Computed values

LAK on r²SCAN geometries gives an O atom (neighbours Ga at 1.89 Å (which has 4 O), Zn at 1.99 Å (4 O), Ga at 1.99 Å (4 O), In at 2.29 Å (5 O); 2.43 Å from the defect) at interstitial H (charge -1; as H on metal; nearest metals Ga at 1.7 Å, In at 2.1 Å, In at 2.4 Å, Zn at 2.8 Å and In at 3.0 Å) in a-In–Ga–Zn–O with cation ratio In:Ga:Zn = 1:2:1 (remark: such values missed their lab check; a learned potential made the glass; usually not the lowest form at this charge; includes a lasting rearrangement of the glass) a quadrupole coupling C_Q of ¹⁷O of -2.81 MHz and a field-gradient asymmetry η of 0.49.

RPBE gives the Cu monomer on a monolayer of Ni strained pseudomorphically to Co(0001) (remark: not checked against measurements; the added element's arrangement is assumed) a hopping diffusion barrier in the easiest direction of 0.057 eV.

DFT (PBEsol) gives the band of the Si-O stretch of O bonded to two Al and Si (mixed with the skeletal bend at Si bonded to three C and O; one mode per cell) at the reacting site after the step O-H* + SiMe3(NMe2) → O-SiMe3* + HNMe2 on hydroxylated α-Al2O3(0001) (15.3 bridging OH/nm²) (1.4 nm² supercell) (remark: not checked against measurements; the product may have lower forms; rough, from few k-points) an infrared intensity (per cell, summed over both in-plane directions) of 20 km/mol.

optB88-vdW//rev-vdW-DF2 gives the reaction Al(C2H5)(Cp)* → Al(Cp)* + C2H5* on Al-terminated Al3Ta(110) (remark: the same calculation in rev-vdW-DF2 missed its lab check; no saddle was found on the path) an energy of the proposed path's top above the adsorbed reactant of 0.18 eV.

B3LYP-D4/C-PCM predicts that the fourth transition state in the aqueous cleavage of the Si-O bond of Si(OH)F2-OSiH3 (a cluster model of SiO2) by water (helped by H2PO4⁻) (3 further explicit waters, etchant at 1 mol/L, associative path; at this point: Si-O breaks) has a Si-O distance (bond to the leaving group) of 2.156 Å and a magnitude of the imaginary frequency of 121 cm-1.

r2SCAN meta-GGA gives Al-doped ferroelectric HfO2 (Pca21, 6.25% cation substitution, 1.56% of O sites vacant for charge compensation) with dopants filling adjacent (001) cation planes one after another (Hf30Al2O63 periodic cell, no epitaxial constraint, relaxed lattice) (remark: not checked against measurements) a mean optical permittivity of 4.59.

ωB97X-D3(BJ) gives gaseous Bi(NMe2)3 (name: tris(dimethylamido)bismuth) a Hirshfeld charge on the Bi atom of 0.54 e and a Hirshfeld charge on each dimethylamido ligand of -0.17 e.

ωB97X-D3(BJ) gives the gas-phase ligand-exchange reaction B(CH3)3 + Si2H6 → BH(CH3)2 + CH3SiH2SiH3 a B-C distance (reacting bond in the first reactant) of 1.58 Å, a B-C Mayer bond order (reacting bond in the first reactant) of 1.19, a Hirshfeld charge on the B in the first reactant of 0.20 e, a Si-H distance (reacting bond in the second reactant) of 1.49 Å, a Si-H Mayer bond order (reacting bond in the second reactant) of 0.95 and a Hirshfeld charge on the Si at the reaction site in the second reactant of 0.2 e.

r2SCAN meta-GGA predicts that an O atom (bonded to 1 In and 3 Zn; 3.15 Å from the defect) at an O vacancy holding one H (charge +1; as H on metal; the missing O was bonded to 4 Zn; nearest metals Zn at 1.8 Å, Zn at 1.8 Å, Zn at 2.4 Å, Zn at 2.9 Å and Zn at 3.1 Å) in amorphous ternary oxide containing indium and zinc in a mole ratio of 1 to 5 (remark: such values missed their lab check; a learned potential made the glass) has a quadrupole coupling C_Q of ¹⁷O of -2.13 MHz and a field-gradient asymmetry η of 0.49.

optB88-vdW//rev-vdW-DF2 predicts that CHOH* → COH* + H* on Si/Ti-terminated Ti5Si3(0001) (remark: the same calculation in rev-vdW-DF2 missed its lab check; the program warned about an electronic state; the saddle is mainly another motion than the bond's breaking) has an activation barrier from the adsorbed reactant of 0.89 eV.

r2SCAN meta-GGA gives cleavage along a (111) plane decorated with H interstitials in Al in Fm-3m (H areal density 3.63 nm⁻², i.e. 1 per 4 in-plane primitive cells, uncharged cell, interlayer spacing 2.30 Å at the cut) a traction (at a rigid opening of 0.25 Å) of 9.66 GPa, a traction (at a rigid opening of 0.45 Å) of 11.2 GPa, a traction (at a rigid opening of 0.65 Å) of 10.2 GPa, a traction (at a rigid opening of 0.9 Å) of 8.12 GPa, a traction (at a rigid opening of 1.4 Å) of 4.90 GPa and a traction (at a rigid opening of 2.2 Å) of 2.21 GPa.

PBE0-D3(BJ) on r²SCAN+rVV10 geometries gives the reaction Si-H + H2S → Si-SH + H2 of one molecule with one Si-H bond in amorphous SiN:H containing 20 at.% hydrogen (modeled as Si44N62H26) (scissile bond 1.48 Å, one site picked for low product energy, Si reaction center bound to 1 H and 3 N, departing H bound to 1 Si) (remark: barely checked against measurements; the glass is a bond-switching model; probably about 0.2 eV too low, to judge by coupled cluster on molecules) a transition-state energy (relative to the free gas and the empty glass) of 1.27 eV and an activation barrier (from the molecule's lowest state beside the bond) of 2.02 eV.